Simulation summary

formula  space group  theory  enthalpy of formation [eV per atom]
Ti3Ge  Pm-3n, No. 223  SG4  -0.50